{"formula": "elemental silicon-I", "case": "substitutional gold adjacent to carbon at an interstitial site, charge -2, spin 1/2, about Cs symmetry, nucleus: Si with 4 Si at 2.30 to 2.36 Å, 3.35 Å from the atom with the most spin, mean of 2 alike", "xc": "DD-PBE0 on HSE06 geometries", "remark": "another electronic state than HSE06's; the isotropic part lacks core polarization", "²⁹Si Fermi contact term [MHz]": -39.5, "b(²⁹Si) (A∥ = a + 2b) [MHz]": -5.51}
{"formula": "O vacancy with added N near the amorphous Al₂O₃/amorphous InGaZn₄O₇ interface", "case": "distance from interface 1 into the amorphous InGaZn₄O₇: 1.0 Å", "xc": "HISS", "remark": "one site in one model; a metastable level in HSE06; the same calculation in HSE06 missed its lab check", "thermodynamic transition level ε(0/-1) relative to the valence band maximum of amorphous InGaZn₄O₇ [eV]": 1.77}
{"formula": "a-In-Ga-O (cation ratio In:Ga = 3:1)", "case": "O atom (bonded to 3 In and 1 Ga; 3.58 Å from the defect) at interstitial H (charge +1; as a hydroxyl; nearest metals In at 2.8 Å, Ga at 2.9 Å, In at 2.9 Å, In at 3.1 Å and In at 3.1 Å)", "xc": "r2SCAN", "remark": "not checked against measurements; a learned potential made the glass; includes a lasting rearrangement of the glass; without the cell's charged background, about 0.2 eV higher per unit of positive charge; with the core hole its sign may differ", "initial-state O 1s core-level shift (CLS) from the mean O binding energy in the defect-free film [eV]": 0.11, "initial-state O 1s core-level shift (CLS) from the same atom's binding energy in the pristine structure [eV]": 0.03}
{"formula": "lone Kr atom on a substrate-free pristine SiO₂ bilayer with a hexagonal lattice", "case": "in its well within the opening", "xc": "r²SCAN+rVV10", "total magnetic moment μ_tot (spin contribution) [μ_B]": 0.00}
{"formula": "aqueous conversion of [In(S2O3)(H2O)5]⁺ (octahedral, singlet, ligand bound by 1 S) to [In(S2O3)(H2O)6]⁺ (pentagonal bipyramidal, singlet, ligand bound by 1 S)", "case": "balanced by liquid water; ligand, in any protonation state: thiosulfate", "xc": "PBE0-D3(BJ)/SMD//B3LYP-D4 with no outer waters", "remark": "not checked against measurements", "standard-state Gibbs free energy change (25 °C) [kJ/mol]": 26.7}
{"formula": "HNMe2 adsorbed on hydroxylated rutile SnO2(110), with 4.7 terminal OH and 4.7 bridging OH per nm²", "case": "coverage 0.78 per nm², intact", "xc": "r²SCAN+rVV10", "adsorbate net charge from Bader analysis [e]": 0.08, "vacuum level shift upon adsorption [eV]": -0.37}
{"formula": "α-quartz silicon(IV) oxide", "sg": "P3₂21, No. 154", "case": "nitrogen-for-oxygen substitution adjacent to fluorine at an interstitial site, most stable geometry for each charge state", "xc": "HSE06", "remark": "not checked against measurements", "V_rel (q = 0) [Å^3]": 12.0, "formation energy sensitivity to equibiaxial tensile strain in the (001) plane for the defect with charge 0, ∂E_form/∂ε [meV/%]": -48, "strain sensitivity of the defect formation energy under [100] uniaxial tensile stress, signed minimum over orientations (q = 0) [meV/%]": -36, "dE_f/dε for uniaxial stress ∥ [100] (ε > 0 in tension, q = 0, max. over orientations) [meV/%]": -4}
{"formula": "clean RuO₂(110)", "case": "reaction aniline → C6H6N* + H* (by C-H scission), surface cell area 1.18 nm², p = 10 Pa", "xc": "transition-state theory on rev-vdW-DF2//r²SCAN+rVV10", "remark": "this method missed its lab check on sticking probabilities; its electronic state is in doubt; r2SCAN+rVV10's magnetism here may be an artefact; with estimated vibrations", "Arrhenius activation energy at 250 °C, relative to the adsorbed state [eV]": 0.47, "log10[k(250 °C)/s⁻¹] for the adsorbed precursor state reacting": 8.2, "base-10 logarithm of the reverse rate coefficient in s⁻¹ at 250 °C": 8.2, "log10 of the site-normalised forward rate (s⁻¹) at 250 °C, reverse step neglected": 4.4}
{"formula": "Pt₂MoSi₃", "sg": "Pmc2₁, No. 26", "case": "r2SCAN-relaxed structure, a < c < b", "xc": "r²SCAN + Boltzmann transport with a constant mean free path", "remark": "this method missed its lab check; the bands' parts of the mean Hall coefficient nearly cancel, so unequal scattering could change even its sign; so anisotropic that a polycrystal's value can lie far from the mean", "ordinary low-field Hall coefficient R_H for B ∥ a at 295 K (negative for electrons) [×10⁻¹⁰ m³/C]": -3.29, "ordinary Hall coefficient R_0 at 295 K in a weak field parallel to b (negative for electron-like carriers) [×10⁻¹⁰ m³/C]": 1.32, "weak-field ordinary Hall constant at 295 K for a c-axis field (positive if hole-like) [×10⁻¹⁰ m³/C]": 1.06, "ordinary R_H at 295 K (low-field limit, directional average, negative if electron-like) [×10⁻¹⁰ m³/C]": -0.305}
{"formula": "isolated neutral Sc–Mo atom pair", "case": "ΔE = E_pair − ΣE_atom, lowest electronic state identified", "xc": "scalar-relativistic ωB97M-V", "remark": "not checked against measurements", "interatomic potential energy U(r) at r = 0.25 Å [eV]": 9244.5, "interatomic potential energy U(r) at r = 0.3 Å [eV]": 6140.9, "interatomic potential energy U(r) at r = 0.35 Å [eV]": 4182.5, "interatomic potential energy U(r) at r = 0.4 Å [eV]": 2893.9, "interatomic potential energy U(r) at r = 0.45 Å [eV]": 2074.8, "interatomic potential energy U(r) at r = 0.5 Å [eV]": 1528.7}
{"formula": "a-In-Zn-O (cation ratio In:Zn = 1:1)", "case": "O atom (bonded to 1 In and 3 Zn at 1.98 to 2.10 Å), pristine, quenched model 3", "xc": "HSE06 on r²SCAN geometries", "remark": "such values missed their lab check; a learned potential made the glass; the sign means little, as η is near 1", "¹⁷O quadrupole coupling C_Q (eQV_zz/h) [MHz]": 2.18}
{"formula": "nickel disilicide", "case": "type A step (close-packed edge, {100}-type riser) between (111) terraces, fluorite structure, unreconstructed, terrace ending in a whole Si-Ni-Si layer, one layer high, from the vicinal (335) surface with terraces 12.1 Å wide, third lowest-energy edge termination in PBEsol at midway chemical potentials, whose least coordinated atom is Ni with 4 neighbours, with 1 fewer Si atom per period than the crystal and its terraces would have, mean over the Si atoms with 9 neighbours within 2.80 Å", "xc": "PBEsol", "outward displacement from the bulk position normal to the vicinal surface [angstrom]": -0.01, "mean bond-length relaxation (d − d_bulk)/d_bulk [%]": -0.8}